Relaxed structures from a DFT study of interstitial Li near the interface of amorphous SiO2 on amorphous InGaZnO4

They can include metastable forms and reference structures, such as a clean host or a free molecule. Learned potentials proposed many of the starting structures, and made any amorphous part.

A periodic cell (Ga20In20LiO150Si35Zn20, charge +1), relaxed in HSE06:
246
Lattice="11 0 0 0 11 0 0 0 26.3236" pbc="T T T"
O 7.564 9.982 0.112
Si 9.229 10.002 0.067
O 4.692 10.405 0.073
O 9.77 0.497 0.203
O 6.754 1.895 0.388
O 4.678 3.75 0.513
O 1.507 7.554 0.505
Zn 8.833 2.113 0.605
Zn 0.429 5.814 0.629
O 1.936 10.737 0.577
Ga 6.244 0.18 0.726
O 2.239 2.583 0.738
In 5.356 5.78 0.877
O 9.517 6.053 0.978
O 6.609 7.44 1.098
O 9.873 9.046 1.212
In 8.555 7.536 1.929
Ga 0.868 8.639 2
Zn 2.942 3.934 2.07
In 1.945 1.051 2.225
O 9.025 3.167 2.188
O 1.01 4.741 2.225
O 6.08 10.768 2.476
O 4.302 5.387 2.654
O 2.689 8.459 2.816
Zn 4.664 9.365 2.757
Ga 10.653 3.596 2.88
O 10.904 7.44 3.115
O 0.758 10.239 3.07
O 0.388 1.966 3.248
O 5.97 2.82 3.181
O 3.512 10.925 3.268
O 3.09 2.533 3.469
Zn 7.833 2.478 3.516
Zn 3.63 6.98 3.736
O 8.127 8.526 3.686
Ga 5.547 4.498 3.79
O 7.012 5.601 3.921
Zn 7.398 10.285 3.906
In 5.025 1.184 4.021
Zn 0.739 5.88 4.003
Ga 2.242 9.858 4.141
O 8.545 0.818 4.278
O 5.115 8.169 4.256
O 10.32 4.487 4.515
In 10.637 0.614 4.657
In 9.911 8.167 4.813
O 2.411 6.12 4.931
Zn 6.808 7.373 4.901
Ga 2.57 2.204 5.223
O 6.084 10.83 5.249
O 1.759 0.545 5.356
In 8.38 4.931 5.415
O 4.757 4.569 5.45
O 7.293 3.138 5.573
O 2.651 9.007 5.686
O 10.617 9.823 5.708
O 8.576 6.939 5.85
O 4.275 1.885 5.908
Zn 5.004 9.28 5.992
O 0.186 6.987 6.084
O 10.137 1.845 6.32
O 1.861 3.572 6.258
Ga 3.154 4.982 6.297
In 7.97 1.277 6.407
Zn 10.869 3.647 6.378
Ga 1.886 7.532 6.515
Ga 5.626 3.502 6.743
O 6.22 7.938 6.961
In 1.995 10.477 7.246
O 9.45 4.776 7.292
O 3.003 6.393 7.441
O 8.203 10.469 7.359
Ga 10.02 6.612 7.516
O 6.132 1.818 7.611
O 6.6 4.893 7.648
Zn 10.062 9.806 7.593
O 4.223 10.14 7.586
Ga 4.501 0.956 7.664
O 3.99 3.894 7.9
Ga 7.528 8.844 7.883
O 2.727 1.278 8.112
O 1.565 8.61 8.15
O 9.222 8.117 8.248
Zn 10.37 1.646 8.379
O 8.487 2.222 8.445
Zn 5.694 6.618 8.398
Ga 2.391 3.022 8.473
O 0.32 10.97 8.453
Ga 7.955 4.024 8.615
O 0.554 3.256 8.743
O 0.374 6.147 8.775
Ga 6.769 1.496 9.426
In 2.288 6.977 9.399
O 4.346 7.644 9.502
O 6.851 9.162 9.58
O 4.997 0.723 9.679
Ga 10.779 4.679 9.671
In 4.745 9.621 9.741
Zn 4.814 4.091 9.842
O 6.611 3.316 9.926
O 8.944 4.897 9.923
Zn 0.912 9.662 10.013
O 3.109 3.01 10.255
O 6.295 6.145 10.419
O 3.493 5.557 10.565
O 7.647 0.735 10.835
O 2.845 10.134 10.753
In 8.338 9.709 10.912
O 10.292 10.376 10.858
In 3.147 1.126 11.046
O 1.38 8 11.083
Ga 7.932 5.844 11.216
O 0.531 4.976 11.329
Ga 4.779 6.737 11.316
O 9.769 2.512 11.446
Zn 2.364 4.287 11.529
O 8.978 7.277 11.673
In 7.744 2.652 11.835
Ga 10.587 0.906 11.881
O 1.285 1.599 12.015
O 4.753 8.499 12.052
O 5.721 2.499 12.35
In 0.128 6.914 12.353
Zn 10.565 3.846 12.63
O 7.597 4.636 12.568
In 2.699 8.915 12.74
O 7.57 9.495 12.818
O 3.615 1.146 13.1
O 4.573 5.723 13.069
O 9.931 0.043 13.435
O 2.197 6.865 13.378
O 2.469 4.18 13.46
Zn 8.508 7.905 13.534
Ga 5.757 9.206 13.53
Si 5.132 1.551 13.555
O 5.938 0.142 13.681
O 10.244 5.505 13.66
O 10.4 8.386 13.703
Zn 7.915 0.198 13.796
O 1.37 10.124 13.756
In 5.971 4.244 13.896
Si 3.127 5.633 13.895
In 1.918 2.084 14.024
O 8.239 2.102 14.015
O 10.867 2.693 14.156
Si 10.841 9.872 14.16
O 6.665 7.782 14.41
O 4.09 9.231 14.513
O 5.143 2.563 14.784
Si 9.477 2.554 14.986
Si 9.761 5.461 15.201
O 8.659 6.651 15.42
O 9.098 4.031 15.544
O 6.357 5.328 15.525
O 3.423 5.654 15.482
Si 7.014 6.749 15.628
O 10.376 10.023 15.722
O 2.103 2.02 15.995
O 0.035 5.7 16.147
Si 4.065 9.699 16.08
O 9.736 1.55 16.22
O 5.395 10.589 16.298
O 2.761 10.53 16.508
O 7.907 10.783 16.47
Si 9.515 0.013 16.659
Si 3.595 5.134 17.011
O 4.389 3.752 17.065
O 6.661 7.417 17.051
O 4.22 8.456 17.082
Si 2.482 1.006 17.154
Si 6.523 0.198 17.251
O 6.317 1.794 17.394
O 2.098 4.982 17.633
Si 0.584 5.54 17.64
Si 4.969 2.541 17.93
Si 5.264 7.511 17.865
O 3.799 1.43 18.015
O 4.462 6.123 17.963
O 1.292 0.911 18.245
O 9.931 10.774 18.191
O 0.562 7.03 18.284
O 10.603 4.577 18.509
O 6.494 10.556 18.739
Si 10.932 0.713 19.054
O 10.109 2.085 19.29
O 5.723 8.104 19.312
O 5.373 3.113 19.399
O 2.594 8.173 19.595
Si 1.171 7.41 19.713
Si 10.367 3.593 19.762
Si 5.872 9.622 19.889
O 4.353 10.01 20.323
O 0.257 0.034 20.479
O 3.143 3.97 20.479
O 1.416 6.046 20.526
O 0.18 8.391 20.536
O 0.672 3.544 20.698
Si 4.733 3.858 20.657
O 9.147 4.106 20.725
O 5.247 5.386 20.844
Si 3.339 8.877 20.851
Si 1.803 4.596 21.081
Si 0.616 9.733 21.34
O 6.722 9.753 21.252
O 4.079 7.712 21.719
O 2.189 9.617 21.719
O 5.055 3.031 22.006
Si 5.023 6.444 22.037
Si 8.877 3.923 22.302
O 6.509 6.94 22.396
O 7.628 2.952 22.563
O 1.913 4.788 22.677
O 10.833 9.823 22.743
O 8.945 7.971 22.813
Si 6.732 10.33 22.776
O 6.091 0.809 22.868
Si 6.163 2.405 22.981
O 10.22 3.405 23.047
O 8.549 5.354 23.064
O 8.313 10.52 23.133
Si 7.873 6.839 23.201
O 4.366 5.643 23.314
Si 9.437 9.406 23.394
O 6.025 9.354 23.834
Si 2.901 5.191 23.864
O 5.819 2.873 24.497
Si 10.613 3.46 24.616
O 2.332 6.486 24.665
O 2.945 3.852 24.796
O 7.592 6.925 24.805
O 0.777 2.336 24.923
O 3.065 1.064 25.031
O 9.71 9.336 24.989
O 2.813 9.188 25.088
O 10.952 4.938 25.197
O 9.198 3.174 25.374
Si 2.35 2.499 25.451
In 8.715 5.272 25.621
In 6.17 8.413 25.598
Li 0.411 0.509 25.669
Si 2.72 7.669 25.701
Si 3.16 10.614 25.835
Si 5.99 3.218 26.061
O 4.263 7.325 26.184
O 6.901 4.562 26.29

A periodic cell (Ga40In40LiO300Si70Zn40, charge +1), relaxed in HSE06:
491
Lattice="11 11 0 -11 11 0 0 0 26.3236" pbc="T T T"
O 7.582 9.987 0.128
Si 9.241 10.01 0.075
Si -1.697 10.069 0.086
O -6.287 10.399 0.086
O -3.394 9.964 0.158
O 9.791 11.502 0.219
O -1.264 11.543 0.393
O -4.27 12.908 0.401
O 6.738 12.887 0.404
O 1.542 7.506 0.515
O -6.349 14.759 0.528
O 1.524 18.542 0.515
Zn 0.45 5.808 0.62
O -9.044 10.695 0.588
Zn 8.826 13.105 0.603
Zn -2.145 13.16 0.592
O 4.674 14.756 0.555
Zn 0.418 16.808 0.602
O 2.229 2.549 0.716
Ga -4.712 11.175 0.726
Ga 6.232 11.164 0.717
O 2.183 13.532 0.739
O 2.139 10.488 0.81
In -5.607 5.79 0.91
In 5.362 5.795 0.89
O -1.459 6.027 0.99
O -1.492 17.069 0.985
O -4.332 7.431 1.112
O 6.597 7.467 1.102
O -1.021 9.041 1.169
O -1.109 20.046 1.208
In -2.363 7.576 1.895
Ga 0.914 8.713 1.935
In -2.458 18.555 1.916
Zn 2.983 3.913 2.027
Zn 2.976 14.892 2.011
Ga 0.885 19.643 1.988
O -1.959 3.167 2.178
O 1.038 4.725 2.211
In -9.048 12.04 2.217
In 1.907 12.019 2.206
O -1.96 14.223 2.188
O 1.028 15.746 2.203
O -4.92 10.78 2.483
O 6.043 10.763 2.471
O 4.315 5.399 2.667
Zn -6.338 9.373 2.736
O 4.311 16.398 2.666
O -8.289 8.464 2.816
O 2.701 8.461 2.847
Zn 4.61 9.376 2.759
Ga -0.33 3.597 2.868
Ga -0.323 14.604 2.873
O -0.056 7.47 3.089
O -10.233 10.239 3.069
O 0.739 10.249 3.123
O -0.065 18.451 3.118
O -5.017 13.831 3.188
O 5.979 13.823 3.187
O 0.405 1.969 3.251
O -7.48 10.929 3.282
O 0.422 12.995 3.3
O 3.505 10.934 3.351
O -7.895 13.53 3.45
Zn -3.15 13.487 3.479
O 3.109 13.533 3.455
Zn 7.841 13.486 3.502
O -2.841 8.541 3.658
O 8.136 8.535 3.682
Zn 3.649 17.987 3.741
Zn 3.646 6.987 3.758
Ga -5.444 15.506 3.796
Ga 5.543 15.497 3.796
O -3.991 5.596 3.924
Zn 0.771 5.896 3.941
Zn -3.579 10.294 3.878
Zn 7.391 10.291 3.874
O -3.983 16.614 3.925
In -5.957 12.186 4.016
In 5.022 12.197 4.028
Zn 0.776 16.881 3.961
Ga -8.751 9.856 4.14
Ga 2.228 9.856 4.169
O 8.551 11.82 4.246
O -5.867 8.192 4.256
O 5.124 8.195 4.281
O -2.451 11.84 4.265
O -0.664 4.501 4.497
O -0.653 15.505 4.514
In -0.363 0.616 4.646
In -0.364 11.618 4.661
In -1.058 8.168 4.788
In -1.076 19.162 4.803
O 2.41 6.122 4.938
Zn -4.166 7.385 4.859
Zn 6.817 7.383 4.902
O 2.42 17.133 4.939
Ga -8.43 13.201 5.198
Ga 2.555 13.203 5.193
O -4.866 10.855 5.259
O 6.135 10.873 5.266
In -2.608 4.937 5.396
O -9.248 11.547 5.354
O 1.737 11.556 5.397
In -2.595 15.935 5.392
O -6.242 15.573 5.455
O 4.757 15.569 5.458
O 7.296 14.146 5.578
O -3.707 14.161 5.588
O -8.359 9.01 5.689
O 2.629 9.009 5.714
O -0.434 9.834 5.723
O -0.408 20.831 5.704
O -2.415 6.949 5.826
O -2.416 17.943 5.848
O -6.733 12.872 5.895
O 4.255 12.884 5.915
Zn -5.957 9.295 5.985
Zn 5.034 9.305 5.992
O 0.187 7.001 6.096
O 0.189 18.002 6.098
O -0.879 1.852 6.301
O 1.862 3.561 6.251
Zn -0.132 3.651 6.347
Ga 3.149 4.978 6.294
O -0.883 12.855 6.321
O 1.864 14.566 6.26
Ga 3.152 15.978 6.298
In -3.052 12.269 6.383
In 7.941 12.256 6.374
Zn -0.129 14.649 6.362
Ga 1.884 7.529 6.529
Ga 1.893 18.529 6.514
Ga -5.359 14.52 6.745
Ga 5.632 14.509 6.746
O -4.771 7.944 6.963
O 6.23 7.948 6.969
In -9.001 10.479 7.239
O -1.55 4.782 7.283
In 1.993 10.482 7.262
O -1.551 15.782 7.292
O -2.82 10.503 7.427
O 8.197 10.489 7.403
O 3.001 17.386 7.447
O 2.993 6.381 7.45
Ga -0.984 6.619 7.511
Ga -0.98 17.617 7.517
Zn -0.956 9.821 7.602
O -6.763 10.145 7.57
O 4.236 10.147 7.579
O -4.872 12.834 7.605
O 6.128 12.827 7.609
Zn -0.942 20.815 7.589
O -4.404 4.898 7.661
Ga -6.497 11.965 7.651
Ga 4.497 11.966 7.662
O -4.41 15.907 7.675
Ga -3.474 8.85 7.891
Ga 7.535 8.848 7.894
O -7.013 14.888 7.896
O 3.991 14.892 7.906
O -8.267 12.269 8.125
O 1.575 8.615 8.179
O 2.733 12.266 8.165
O 1.581 19.617 8.163
Zn -0.637 1.649 8.347
O -1.784 8.119 8.251
O -1.773 19.123 8.255
Zn -5.302 6.621 8.393
Zn 5.703 6.625 8.404
O -10.679 10.977 8.441
Zn -0.639 12.651 8.363
O -2.519 13.228 8.449
O 8.485 13.222 8.438
Ga 2.389 3.016 8.463
O 0.312 10.976 8.459
Ga 2.392 14.021 8.471
Ga -3.04 4.022 8.605
Ga -3.04 15.029 8.611
O 0.555 3.254 8.736
O 0.557 14.255 8.744
O 0.367 6.155 8.781
O 0.372 17.154 8.784
In 2.291 6.97 9.406
Ga -4.212 12.493 9.41
Ga 6.789 12.49 9.412
In 2.293 17.973 9.401
O -6.648 7.641 9.502
O 4.352 7.639 9.505
O -4.154 9.137 9.594
O 6.853 9.144 9.592
Ga -0.218 4.677 9.664
In -6.253 9.621 9.72
In 4.749 9.619 9.73
O -5.99 11.72 9.671
O 5.015 11.716 9.68
Ga -0.217 15.678 9.669
Zn -6.183 15.085 9.829
Zn 4.822 15.088 9.839
O -2.052 4.889 9.921
O -4.387 14.311 9.93
O 6.619 14.309 9.926
O -2.051 15.891 9.929
Zn 0.914 9.647 10.005
Zn 0.921 20.651 9.995
O -7.89 14.008 10.25
O 3.115 14.014 10.259
O -4.703 6.135 10.424
O -4.696 17.146 10.431
O 3.5 5.552 10.568
O 3.495 16.559 10.569
O -8.146 10.127 10.746
O 2.853 10.124 10.753
O -3.349 11.729 10.832
O 7.66 11.729 10.832
In -2.663 9.703 10.906
In 8.346 9.703 10.908
O -0.703 10.355 10.863
O 10.303 10.361 10.851
In -7.843 12.12 11.03
In 3.151 12.12 11.023
O 1.387 7.992 11.095
O 1.388 18.996 11.089
Ga -3.064 5.836 11.214
Ga -3.061 16.837 11.222
O 0.536 4.968 11.325
Ga -6.216 6.735 11.316
Ga 4.785 6.731 11.321
O 0.535 15.968 11.33
O -1.224 2.504 11.444
O -1.227 13.501 11.448
Zn 2.369 4.28 11.527
Zn 2.371 15.286 11.531
O -2.017 7.266 11.675
O -2.01 18.265 11.679
In -3.254 13.649 11.823
In 7.749 13.65 11.822
Ga -0.406 0.896 11.866
Ga -0.409 11.893 11.873
O 1.292 1.588 12.006
O 1.288 12.583 12.007
O -6.247 8.488 12.061
O 4.754 8.487 12.06
In 0.131 6.904 12.353
O -5.271 13.493 12.357
O 5.73 13.496 12.35
In 0.136 17.904 12.353
Zn -0.427 3.836 12.624
O -3.395 4.629 12.569
Zn -0.43 14.835 12.628
O -3.394 15.628 12.573
In -8.298 8.908 12.735
In 2.702 8.908 12.738
O -3.428 9.487 12.815
O 7.577 9.484 12.815
O 4.578 5.71 13.073
O -7.379 12.135 13.088
O 3.621 12.14 13.083
O 4.578 16.712 13.072
O 2.201 6.855 13.385
O -1.064 11.034 13.434
O 9.939 11.035 13.425
O 2.202 17.857 13.382
O 2.471 4.168 13.458
Zn -2.488 7.899 13.531
Ga -5.24 9.196 13.533
Ga 5.761 9.196 13.529
Si 5.135 12.543 13.547
O 2.472 15.172 13.462
Zn -2.483 18.898 13.535
Si -5.866 12.541 13.555
O -0.754 5.494 13.655
O -0.596 8.376 13.705
O -5.06 11.133 13.684
O 5.941 11.133 13.669
O -0.741 16.494 13.664
O -0.59 19.379 13.703
O -9.622 10.12 13.759
O 1.374 10.115 13.762
Zn -3.081 11.194 13.781
Zn 7.92 11.192 13.776
Si 3.131 5.621 13.897
In -5.025 15.23 13.895
In 5.975 15.232 13.894
Si 3.132 16.624 13.897
In 1.923 2.068 14.014
O -2.758 13.095 14.014
In 1.923 13.069 14.011
O 8.245 13.09 14.01
O -0.126 2.685 14.154
Si -0.157 9.863 14.161
O -0.127 13.681 14.155
Si -0.153 20.866 14.155
O -4.325 7.776 14.415
O 6.672 7.775 14.413
O -6.905 9.218 14.52
O 4.095 9.223 14.516
O 5.146 13.549 14.78
O -5.863 13.552 14.786
Si -1.518 2.543 14.98
Si -1.518 13.543 14.983
Si -1.235 5.447 15.197
Si -1.228 16.45 15.203
O -2.333 6.639 15.424
O -2.332 17.64 15.415
O -1.901 4.019 15.538
O -4.637 5.318 15.521
O 3.43 5.637 15.484
O -1.892 15.02 15.545
O -4.635 16.316 15.521
O 3.428 16.646 15.485
Si -3.979 6.739 15.629
Si -3.977 17.737 15.625
O -0.626 10.012 15.721
O -0.627 21.017 15.715
O -8.888 13.003 15.986
O 2.118 13.005 15.981
O 0.044 5.676 16.137
Si -6.929 9.687 16.086
Si 4.073 9.696 16.081
O -1.259 1.542 16.217
O -1.264 12.538 16.218
O 0.04 16.694 16.155
O -5.604 10.582 16.301
O 5.393 10.603 16.286
O -8.237 10.513 16.513
O 2.763 10.515 16.515
O -3.092 10.77 16.482
O 7.907 10.782 16.47
Si -1.484 11.002 16.662
Si 9.515 11.005 16.656
Si 3.602 5.123 17.015
Si 3.602 16.124 17.012
O -4.332 7.404 17.054
O 6.676 7.4 17.052
O -6.771 8.448 17.093
O 4.246 8.458 17.087
Si -8.516 11.992 17.149
Si 2.484 11.997 17.148
O -6.604 14.743 17.078
O 4.395 14.742 17.065
Si 6.522 11.197 17.248
Si -4.476 11.186 17.26
O -4.681 12.782 17.402
O 6.319 12.793 17.409
O 2.103 4.973 17.634
Si 0.585 5.522 17.634
O 2.106 15.969 17.634
Si 0.59 16.523 17.648
Si -5.727 7.499 17.873
Si 5.28 7.501 17.867
Si -6.03 13.526 17.939
Si 4.966 13.534 17.94
O 4.468 6.118 17.96
O -7.202 12.417 18.014
O 3.798 12.421 18.014
O 4.47 17.111 17.965
O -1.064 10.764 18.192
O 9.934 10.76 18.186
O -9.71 11.905 18.236
O 1.286 11.916 18.229
O 0.553 7.014 18.271
O 0.57 18.008 18.303
O -0.396 4.556 18.498
O -0.389 15.557 18.509
O -4.516 10.543 18.746
O 6.486 10.541 18.727
Si -0.065 0.699 19.05
Si -0.065 11.709 19.052
O -0.894 2.067 19.286
O -5.265 8.087 19.32
O 5.745 8.086 19.315
O -0.895 13.076 19.288
O -5.632 14.085 19.415
O 5.352 14.107 19.413
O 2.589 8.147 19.576
O 2.601 19.127 19.622
Si 1.156 7.403 19.7
Si 1.167 18.384 19.737
Si -0.635 3.576 19.755
Si -0.645 14.583 19.768
Si -5.13 9.607 19.9
Si 5.876 9.61 19.886
O -6.654 9.978 20.329
O 4.353 9.978 20.316
O 3.141 4 20.445
O 1.378 6.04 20.526
O 0.171 8.398 20.505
O -10.731 11.023 20.473
O 0.275 11.035 20.471
O 3.124 14.968 20.495
O 0.178 19.385 20.536
O 1.385 17.03 20.572
O 0.676 3.526 20.684
O -1.855 4.09 20.715
O 0.652 14.534 20.718
Si -6.277 14.842 20.663
Si 4.713 14.85 20.674
O -1.885 15.106 20.696
Si 3.331 8.849 20.837
O 5.275 5.356 20.855
Si -7.658 8.844 20.873
O 5.238 16.373 20.862
Si 1.794 4.593 21.067
Si 1.783 15.578 21.12
O 6.737 9.774 21.238
Si 0.613 9.727 21.332
O -4.287 9.751 21.263
Si 0.62 20.723 21.341
O 4.054 7.671 21.699
O -8.81 9.598 21.727
O 2.187 9.593 21.701
O -6.921 7.689 21.755
Si 5.019 6.425 22.034
O -6.009 14.005 22.018
O 5.032 14.019 22.02
Si -5.98 6.415 22.072
Si -2.128 3.933 22.296
Si -2.174 14.947 22.276
O -4.496 6.919 22.428
O 6.484 6.971 22.392
O -3.433 13.985 22.53
O 7.603 13.992 22.57
O 1.914 4.761 22.663
O -0.167 9.808 22.724
O 1.914 15.757 22.715
O -0.16 20.82 22.743
O -2.081 8.011 22.83
Si -4.254 10.343 22.784
Si 6.753 10.344 22.765
O -2.075 18.993 22.821
O -4.926 11.811 22.881
O 6.103 11.819 22.87
O -0.792 3.389 23.037
O -2.415 5.377 23.036
Si -4.874 13.409 22.988
Si 6.151 13.414 22.997
O -0.836 14.438 23.018
O -2.496 16.382 23.019
O -2.674 10.569 23.098
O 8.335 10.553 23.113
Si -3.115 6.848 23.211
Si -3.155 17.863 23.201
O 4.365 5.615 23.306
O 4.369 16.593 23.337
Si -1.561 9.45 23.403
Si -1.563 20.422 23.394
O 6.072 9.347 23.81
Si 2.904 5.149 23.853
O -4.927 9.357 23.856
Si 2.919 16.108 23.91
O -5.206 13.882 24.506
O 5.805 13.867 24.516
Si -0.397 3.435 24.606
Si -0.429 14.479 24.586
O 2.327 6.429 24.666
O 2.375 17.404 24.738
O 2.948 3.797 24.767
O -3.386 6.899 24.818
O 2.968 14.753 24.813
O -3.433 17.934 24.806
O 0.765 2.303 24.901
O 0.743 13.406 24.85
O -1.32 9.387 24.99
O -7.951 12.016 25.02
O -1.282 20.362 24.987
O -8.16 9.147 25.095
O 2.804 9.13 25.069
O 2.985 11.971 25.109
O -0.049 4.905 25.197
O -0.114 15.977 25.172
O -1.855 14.208 25.342
Si 2.339 2.455 25.43
O -1.816 3.154 25.361
Si 2.255 13.416 25.444
In -2.279 5.252 25.641
In -4.762 8.419 25.622
In 6.129 8.445 25.601
In -2.308 16.291 25.626
Li 0.42 0.473 25.657
Si 2.721 7.621 25.688
Si 2.754 18.631 25.727
Si -7.821 10.576 25.841
Si 3.145 10.523 25.873
Si -5.034 14.222 26.074
Si 5.971 14.211 26.082
O -6.699 7.326 26.221
O 4.271 7.289 26.157
O -4.103 4.547 26.302
O 4.75 10.328 26.307
O -4.126 15.571 26.302
